Within HSE, the neutral Sc vacancy (V(Sc)) (3-fold site) in N2 Sc3 (space group P-3m1) (35-atom host supercell) is found to have an electronic density of states near the Fermi level (within about 0.4 eV) of 0.224 states/eV per atom.

Within HISS, Ru substituting for Rh (Ru(Rh)) in Cu1 Ge1 Rh2 (space group Fm-3m) (site fraction 1/16) (remark: doubtful) is found to have an electronic density of states near the Fermi level (within about 0.4 eV) of 0.264 states/eV per atom.

Te substituting for As (Te(As)) (site 3 of 3) in As5 P1 Sc6 (space group C2/m) (site fraction 1/20) was studied in HSE, where its electronic density of states near the Fermi level (within about 0.4 eV) equals 0.100 states/eV per atom.

Within HSE, the (1 1 0) Nb5 Ta2 surface (space group I4/mmm) (film 11.6 angstroms in thickness) is found to have a workfunction of 4.76 eV.

Within GGA-PBEsol, Co2 Cu5 (space group C2/m) is found to have a formation energy of 0.08 eV atom⁻¹.

ScPdGa (space group P-6m2) was studied in GGA-PBEsol, where its Debye temperature (elastic) equals 314.0 K.

Within GGA-PBEsol, the (11-20) surface of CaZnSbH (space group R-3m) (10.8 Å film) is found to have an ionisation energy of 4.21 eV.

Sb substituting for S (Sb(S)) (next to 5 Cd and 1 Sn) in Cd3 S4 Sn1 (space group P4/mmm) (site fraction 1/16) was studied in r2SCAN+SOC, where its electronic density of states near the Fermi level (within about 0.4 eV) equals 0.123 states/eV per atom.

Ru substituting for Rh (Ru(Rh)) (next to 6 Co and 6 Rh) in Co3 Rh2 (space group P-6m2) (8.33% Ru-doped) was studied in GGA-PBEsol, where its lattice constant a equals 2.587 Å, its lattice constant c equals 20.38 Å, its average of the 12 shortest interatomic distances from the doping site equals 2.564 Å and its relative change in volume per atom equals -0.397 %.

Within r2SCAN+rVV10, the (0 1 0) Ga3 N1 P2 surface (space group Imm2) (film 5.5 angstroms in thickness) is found to have an EA of 4.92 eV.

Within HSE, Cu substituting for Ag (Cu(Ag)) (site 1 of 2) in Ag2 Br2 Hg1 I2 (space group C2) (site fraction 1/10) is found to have a computed largest energy gap near the Fermi level of 2.181 eV and a computed occupied-unoccupied gap of 2.181 eV.

A neutral Te vacancy in Mg2Zn2Se3Te (space group Cm) (32-atom cell) was studied in HSE, where its computed largest energy gap near the Fermi level equals 2.425 eV and its computed occupied-unoccupied gap equals 2.425 eV.

the (1 0 1) As1 Ce1 O1 Ru1 surface (space group P4/nmm) (film 10.8 angstroms in thickness) was studied in MACE-MPA-0 (machine-learned potential), where its γ_surf equals 1.15 J m⁻².

Pb substituting for Bi (Pb(Bi)) in Bi2 Pd1 Zr6 (space group P31m) (site fraction 1/6) was studied in r2SCAN+SOC, where its electronic density of states near the Fermi level (within about 0.4 eV) equals 0.732 states/eV per atom.

the (1 0 0) Ba1 Bi1 F1 S2 surface (space group P4/nmm) (film 6.3 angstroms in thickness) was studied in vdW-DF3-opt1, where its ionisation energy equals 4.44 eV.

Within r²SCAN, Pd2 Te3 (space group R-3) is found to have an atomic volume of 24.5 Å^3/atom.

Within rev-vdW-DF2, Mg substituting for Hf (Mg(Hf)) in rock-salt HfN (site fraction 1/27) is found to have an electronic density of states near the Fermi level (within about 0.4 eV) of 0.268 states/eV per atom.

Within BEEF-vdW, a neutral In-on-Te antisite (In(Te)) in Bi2 In1 Pd7 Te2 (space group I4/mmm) (24-atom host supercell) is found to have an electronic density of states near the Fermi level (within about 0.4 eV) of 0.401 states/eV per atom.

Hg substituting for Al (Hg(Al)) in delafossite CuAlO2 (space group R-3m) (site fraction 1/7) was studied in r²SCAN, where its lattice constant a equals 2.941 Å, its lattice constant c equals 16.95 Å, its average of the 6 shortest interatomic distances from the doping site equals 2.267 Å and its relative change in volume per atom equals 6.912 %.

The (010) surface of MgZn2Te3 (space group Cmc21) (11.4 Å film) was studied in r²SCAN, where its computed smallest direct gap equals 2.327 eV.

A neutral Se-on-W antisite (site 3 of 3) in W2SeTe3 (space group P-6m2) (48-atom cell, from the pure elements) was studied in DFT-LDA (remark: doubtful: it includes the strain energy of another functional's geometry), where its formation energy equals 1.97 eV.

ordered Mg0.8Cd0.2Te (space group R3m) was studied in HLE16, where its directionally averaged hole effective mass (harmonic mean) equals 0.615 mₑ.

Within r²SCAN, a (10-10) film of RbVBr3 (about 13 Å thick, with Cs for the outermost Rb) is found to have an EA of 1.63 eV.

Within SCAN, Ba4 S3 Si2 Te5 (space group P1) (remark: doubtful: it includes the strain energy of another functional's geometry) is found to have an E_mix (ref. Ba2SiS4 and Ba2SiTe4, both Ama2) of -18.46 meV atom⁻¹.